Calculated properties

| Crystal | System | Functional | Remark | Result |
|---|---|---|---|---|
| gas-phase formation of Si(CH₃)₃(NHNH₂) and CH₄ from Si(CH₃)₄ and N₂H₄ by protonolysis | - | transition-state theory with Eckart tunneling on r2SCAN-D4//ωB97X-D3(BJ) | the same calculation in ωB97M-V missed its lab check on rates | log10 of the high-pressure-limit rate constant (cm³ molecule⁻¹ s⁻¹) at 100 °C -41.5; log10 of the high-pressure-limit rate constant (cm³ molecule⁻¹ s⁻¹) at 200 °C -35.6; log10 of the high-pressure-limit rate constant (cm³ molecule⁻¹ s⁻¹) at 300 °C -31.8; log10 of the high-pressure-limit rate constant (cm³ molecule⁻¹ s⁻¹) at 400 °C -29.0 |
| the reaction HCOOH* → HCO* + OH* on Mo(321) precovered with 7.2 Cl per nm² | 1.11 nm² cell | rev-vdW-DF2 | this method missed its lab check on clean surfaces' barriers | reverse barrier height, Eb,rev, from products at infinite separation on the surface 1.97 eV; transition-state destabilization relative to the clean surface, both energies referenced to the gas (positive = less stable) 0.92 eV |
| theta-Al₂O₃ | aluminum–oxygen divacancy (VAl–VO), charge -2, spin 1/2, on the Al site with 4 O at a mean 1.77 Å and the O site with 3 Al at a mean 1.83 Å, about Cs symmetry, nucleus: Al with 6 O at 1.81 to 2.08 Å, part of the defect, 7.56 Å from the atom with the most spin | HSE | the isotropic part lacks core polarization | principal ²⁷Al hyperfine coupling of smallest magnitude 0.30 MHz; principal ²⁷Al hyperfine coupling of second-largest magnitude 0.32 MHz; largest-magnitude principal value of the ²⁷Al hyperfine tensor 0.47 MHz |
| AlH(hfac) adsorbed on Al/Cu-terminated η2-CuAl(001) (axes b < c < a) | hfac: hexafluoroacetylacetonate | optB88-vdW//rev-vdW-DF2 | the same calculation in rev-vdW-DF2 missed its lab check; some starts fell apart, so it may be short-lived | formation energy (reference states: Al(s), H₂O(g), CH₄(g), HF(g), H₂(g)) 5.00 eV |